DFT results

DFT (r2SCAN) gives SrIr₂P₂ in P3₂21 a peak electromechanical coupling k² of the shear thickness mode of 7.2 %, a highest transverse thin-film piezoelectric coefficient e_31,f of 1.86 C/m² and a highest figure of merit for piezoelectric energy harvesting of 9.4 GPa.

r2SCAN+rVV10 and r2SCAN gives CuInSiTe4 in I-4 a peak electromechanical coupling k² of the shear thickness mode of 0.9 %, a highest transverse thin-film piezoelectric coefficient e_31,f of 0.19 C/m² and a highest figure of merit for piezoelectric energy harvesting of 0.35 GPa.

DFT (r2SCAN) gives Dy3GaO6 in Cmc21 a peak electromechanical coupling k² of the shear thickness mode of 1.7 %, a highest transverse thin-film piezoelectric coefficient e_31,f of 0.39 C/m² and a highest figure of merit for piezoelectric energy harvesting of 1.3 GPa.

DFT (r2SCAN) gives Ga₃VO₇ in R3m a peak electromechanical coupling k² of the shear thickness mode of 2.9 %, a highest transverse thin-film piezoelectric coefficient e_31,f of 0.56 C/m² and a highest figure of merit for piezoelectric energy harvesting of 3.3 GPa.

DFT (r2SCAN) gives Mg₂Si₂AsP₃ in C2 a peak electromechanical coupling k² of the shear thickness mode of 1.2 %, a highest transverse thin-film piezoelectric coefficient e_31,f of 0.28 C/m² and a highest figure of merit for piezoelectric energy harvesting of 0.9 GPa.

r2SCAN+U and HSE06 gives Ba₃MgMo₂O₉ in C2 a peak electromechanical coupling k² of the shear thickness mode of 1.2 %, a highest transverse thin-film piezoelectric coefficient e_31,f of 1.11 C/m² and a highest figure of merit for piezoelectric energy harvesting of 5.5 GPa.

r2SCAN and HSE06 predicts that Gd₃Y₁₃O₂₄ in C2 has a peak electromechanical coupling k² of the shear thickness mode of 0.0 %, a highest transverse thin-film piezoelectric coefficient e_31,f of 0.01 C/m² and a highest figure of merit for piezoelectric energy harvesting of 0 GPa.

r2SCAN+rVV10 and r2SCAN gives HgZnTe₂ in Cm a peak electromechanical coupling k² of the shear thickness mode of 0.2 %, a highest transverse thin-film piezoelectric coefficient e_31,f of 0.10 C/m² and a highest figure of merit for piezoelectric energy harvesting of 0.08 GPa.

r2SCAN+rVV10 and r2SCAN gives CaGa2Te4 in I422 a peak electromechanical coupling k² of the shear thickness mode of 0.0 %, a highest transverse thin-film piezoelectric coefficient e_31,f of 0.03 C/m² and a highest figure of merit for piezoelectric energy harvesting of 0.01 GPa.

r2SCAN+U and HSE06 gives CuMnSbO6 in P42nm a peak electromechanical coupling k² of the shear thickness mode of 0.0 %, a highest transverse thin-film piezoelectric coefficient e_31,f of 0.09 C/m² and a highest figure of merit for piezoelectric energy harvesting of 0.05 GPa.

r2SCAN+rVV10 and r2SCAN predicts that pseudocubic CdIn₂Se₄ has a peak electromechanical coupling k² of the shear thickness mode of 3.1 %, a highest transverse thin-film piezoelectric coefficient e_31,f of 0.28 C/m² and a highest figure of merit for piezoelectric energy harvesting of 0.9 GPa.

r2SCAN+U and HSE06 gives SrCa3V4O12 in Pm a peak electromechanical coupling k² of the shear thickness mode of 2.4 %, a highest transverse thin-film piezoelectric coefficient e_31,f of 1.37 C/m² and a highest figure of merit for piezoelectric energy harvesting of 3.2 GPa.

r2SCAN+U and HSE06 gives CuNiP₂O₇ in C2 a peak electromechanical coupling k² of the shear thickness mode of 20.5 %, a highest transverse thin-film piezoelectric coefficient e_31,f of 2.46 C/m² and a highest figure of merit for piezoelectric energy harvesting of 34.6 GPa.

r2SCAN+rVV10 and r2SCAN gives BaSrMgP₂ in Cmc2₁ a peak electromechanical coupling k² of the shear thickness mode of 7.9 %, a highest transverse thin-film piezoelectric coefficient e_31,f of 0.75 C/m² and a highest figure of merit for piezoelectric energy harvesting of 4.2 GPa.

DFT (r2SCAN) predicts that ZnBe2Se3 in Cc has a peak electromechanical coupling k² of the shear thickness mode of 0.5 %, a highest transverse thin-film piezoelectric coefficient e_31,f of 0.15 C/m² and a highest figure of merit for piezoelectric energy harvesting of 0.3 GPa.

DFT (r2SCAN) predicts that AuSiAs in C2 has a peak electromechanical coupling k² of the shear thickness mode of 1.1 %, a highest transverse thin-film piezoelectric coefficient e_31,f of 0.44 C/m² and a highest figure of merit for piezoelectric energy harvesting of 0.88 GPa.

DFT (r2SCAN) predicts that MgZnS2 in Pna21 has a peak electromechanical coupling k² of the shear thickness mode of 3.4 %, a highest transverse thin-film piezoelectric coefficient e_31,f of 0.38 C/m² and a highest figure of merit for piezoelectric energy harvesting of 2.1 GPa.

DFT (r2SCAN) gives Na4SnS4 in P-421c a peak electromechanical coupling k² of the shear thickness mode of 5.2 %, a highest transverse thin-film piezoelectric coefficient e_31,f of 0.27 C/m² and a highest figure of merit for piezoelectric energy harvesting of 1.0 GPa.

DFT (r2SCAN) gives CdC7H2O6·3H2O in P1 a peak electromechanical coupling k² of the shear thickness mode of 8.7 %, a highest transverse thin-film piezoelectric coefficient e_31,f of 0.72 C/m² and a highest figure of merit for piezoelectric energy harvesting of 8.3 GPa.

DFT (r2SCAN) predicts that Mg₃ZnO₄ in Cm has a peak electromechanical coupling k² of the shear thickness mode of 30.4 %, a highest transverse thin-film piezoelectric coefficient e_31,f of 1.78 C/m² and a highest figure of merit for piezoelectric energy harvesting of 38.3 GPa.

DFT (r2SCAN) gives Bi₇O₅F₁₁ in C2 a peak electromechanical coupling k² of the shear thickness mode of 0.6 %, a highest transverse thin-film piezoelectric coefficient e_31,f of 0.52 C/m² and a highest figure of merit for piezoelectric energy harvesting of 0.7 GPa.

r2SCAN+rVV10 and r2SCAN gives MgHgSe2 in Pmn21 a peak electromechanical coupling k² of the shear thickness mode of 4.4 %, a highest transverse thin-film piezoelectric coefficient e_31,f of 0.43 C/m² and a highest figure of merit for piezoelectric energy harvesting of 1.6 GPa.

DFT (r2SCAN) predicts that ScNbNi₂Sn₂ in R3m has a peak electromechanical coupling k² of the shear thickness mode of 0.8 %, a highest transverse thin-film piezoelectric coefficient e_31,f of 0.47 C/m² and a highest figure of merit for piezoelectric energy harvesting of 0.9 GPa.

r2SCAN+rVV10 and r2SCAN gives Ba4As2S in I-42d a peak electromechanical coupling k² of the shear thickness mode of 0.6 %, a highest transverse thin-film piezoelectric coefficient e_31,f of 0.29 C/m² and a highest figure of merit for piezoelectric energy harvesting of 0.39 GPa.